Formula & System & Functional & Remark & Result \\
\hline
surface reaction Ti(CH$_{3}$)Cl$_{3}$* → Ti(CH$_{3}$)Cl$_{2}$* + Cl* on the Al-terminated γ-TiAl(110) surface & - & rev-vdW-DF2 & this method missed its lab check & activation energy from the adsorbed reactant 0.55 eV; apparent activation energy relative to the gas-phase reactant -1.81 eV \\
reaction Ni(iPr-amd)2* → Ni(CH3CH(CH3)NC(CH2)NCH(CH3)CH3)(iPr-amd)* + H* on Ni/Si-terminated NiSi(111) precovered with 2.6 H per nm² & 1.54 nm² cell, iPr-amd: N,N'-diisopropylacetamidinate & RPBE//rev-vdW-DF2 & the surface itself rearranges; the layer rearranges into a higher form than its reference, and a lower one may exist; the reactant is unbound in this method, so this means little & activation energy from the adsorbed reactant 1.07 eV \\
decomposition of surface-bound CH$_{2}$C(O)O to surface-bound CHC(O)O and hydrogen adatom on Mo(110) & - & optB88-vdW//rev-vdW-DF2 & the same calculation in rev-vdW-DF2 missed its lab check & activation energy from the adsorbed reactant 1.20 eV \\
decomposition of surface-bound CH$_{2}$C(O)CHC(CH)O to surface-bound CH$_{2}$C(O)CHC(C)O and hydrogen adatom on Rh(211) & - & rev-vdW-DF2 & this method missed its lab check & activation energy from the adsorbed reactant 0.59 eV \\
reaction W((CH3)3CN)2(N(CH3)2)2* → W(CH3C(CH2)(CH3)N)((CH3)3CN)(N(CH3)2)2* + H* on Si-terminated tetragonal WSi2(112) & - & r²SCAN+rVV10//rev-vdW-DF2 & the same calculation in rev-vdW-DF2 missed its lab check & activation energy from the adsorbed reactant 1.60 eV; apparent activation energy relative to the gas-phase reactant -1.62 eV \\
CH$_{3}$CH(ads) → CH$_{3}$(ads) + CH(ads) on C54-phase TiSi$_{2}$(111) with Si termination & - & r²SCAN+rVV10//rev-vdW-DF2 & the same calculation in rev-vdW-DF2 missed its lab check & activation energy from the adsorbed reactant 1.84 eV \\
CNH(a) → NH(a) + C(a) on the ruthenium (0001) surface & - & r²SCAN+rVV10//rev-vdW-DF2 & the same calculation in rev-vdW-DF2 missed its lab check & activation energy from the adsorbed reactant 0.97 eV \\
decomposition of surface-bound CCCH$_{2}$O to surface-bound CCCHO and hydrogen adatom on Cu(111) & - & rev-vdW-DF2 & this method missed its lab check & activation energy from the adsorbed reactant 1.06 eV \\
formation of 2 CH$_{2}$* from adsorbed C$_{2}$H$_{4}$ on the Si-terminated (011) facet of IrSi (axis lengths c > a > b) & - & optB88-vdW//rev-vdW-DF2 & the same calculation in rev-vdW-DF2 missed its lab check & activation energy from the adsorbed reactant 1.52 eV; apparent activation energy relative to the gas-phase reactant 0.44 eV \\
elementary step CH$_{2}$NH$_{2}$* → CHNH$_{2}$* + H* on the Si-terminated (011) surface of MnP-type RhSi (axes b < a < c) & - & RPBE//rev-vdW-DF2 & - & activation energy from the adsorbed reactant 0.79 eV \\
P2* dissociation to 2 P* on Ir(211) & - & r²SCAN+rVV10//rev-vdW-DF2 & the same calculation in rev-vdW-DF2 missed its lab check; a pose with a barely broken bond is lower & activation energy from the adsorbed reactant 0.06 eV \\
CF$_{2}$CCHCCF(ads) → CCCHCCF$_{2}$(ads) + F(ads) on Al-terminated θ-phase CuAl$_{2}$(001) & - & rev-vdW-DF2 & this method missed its lab check; the saddle has no imaginary mode on a rigid slab; the saddle is mainly another motion than the bond's breaking & activation energy from the adsorbed reactant 0.06 eV; apparent activation energy relative to the gas-phase reactant -4.44 eV \\
AlHCl(ads) → AlCl(ads) + H(ads) on Al-terminated Al$_{3}$Ta(110) & - & r²SCAN+rVV10//rev-vdW-DF2 & the same calculation in rev-vdW-DF2 missed its lab check; the top lies below the separated reactants or products & activation energy from the adsorbed reactant 0.68 eV \\
decomposition of surface-bound CH$_{3}$Cl to surface-bound CH$_{3}$ and chlorine adatom on Ni(111) & - & RPBE//rev-vdW-DF2 & the reactant is unbound in this method, so this means little & activation energy from the adsorbed reactant 0.63 eV \\
elementary step Nb(CH$_{3}$)$_{2}$* + * → Nb(CH$_{3}$)* + CH$_{3}$* on Si-terminated NbSi$_{2}$(10$\bar{1}$2) & - & r²SCAN+rVV10//rev-vdW-DF2 & the same calculation in rev-vdW-DF2 missed its lab check; a bond is so stretched that an adsorbate may be little more than its pieces & activation energy from the adsorbed reactant 0.11 eV \\
breakdown of CHNH$_{2}$ already adsorbed on Co/Si-terminated CoSi$_{2}$(110) into NH$_{2}$* and CH* & - & optB88-vdW//rev-vdW-DF2 & the same calculation in rev-vdW-DF2 missed its lab check & activation energy from the adsorbed reactant 1.13 eV \\
reaction Al(acac)* → Al* + acac* on Al/Ir-terminated IrAl(110) & acac: acetylacetonate & r²SCAN+rVV10//rev-vdW-DF2 & the same calculation in rev-vdW-DF2 missed its lab check & activation energy from the adsorbed reactant 2.70 eV \\
surface reaction SiClI$_{3}$* → SiClI$_{2}$* + I* on the Ni-terminated δ-Ni$_{2}$Si(100) surface (axes b < a < c) & - & rev-vdW-DF2 & this method missed its lab check; the saddle has no imaginary mode on a rigid slab; the barrier may be too low, as DFT didn't follow the whole path; the saddle is mainly another motion than the bond's breaking & activation energy from the adsorbed reactant 0.04 eV; apparent activation energy relative to the gas-phase reactant -1.86 eV \\
CH$_{2}$OH* → CH$_{2}$* + OH* on Pt(111) & - & rev-vdW-DF2 & this method missed its lab check & activation energy from the adsorbed reactant 1.40 eV \\
*Mo(NH)(PF$_{3}$)$_{3}$ → *Mo(PF$_{3}$)$_{3}$ + *NH on β-Mo$_{2}$N(001) (Mo/N-terminated) & - & rev-vdW-DF2 & this method missed its lab check & activation energy from the adsorbed reactant 0.56 eV \\
decomposition of surface-bound SiBr(CH$_{3}$)$_{3}$ to surface-bound Si(CH$_{3}$)$_{3}$ and bromine adatom on W(110) & - & RPBE//rev-vdW-DF2 & - & activation energy from the adsorbed reactant 0.57 eV; apparent activation energy relative to the gas-phase reactant 0.66 eV \\
reaction Al(CH3)3* → Al(CH3)2* + CH3* on Al/Ni-terminated NiAl(110) precovered with 1.2 iPr-amd per nm² & 1.64 nm² cell, iPr-amd: N,N'-diisopropylacetamidinate & r²SCAN+rVV10//rev-vdW-DF2 & the same calculation in rev-vdW-DF2 missed its lab check on clean surfaces' barriers; the saddle has no imaginary mode on a rigid slab & activation energy from the adsorbed reactant 0.02 eV; apparent activation energy relative to the gas-phase reactant -0.73 eV \\
CH$_{2}$NH(ads) → CHNH(ads) + H(ads) on Al-terminated Al$_{3}$Ti(110) & - & r²SCAN+rVV10//rev-vdW-DF2 & the same calculation in rev-vdW-DF2 missed its lab check & activation energy from the adsorbed reactant 0.64 eV; apparent activation energy relative to the gas-phase reactant -1.03 eV \\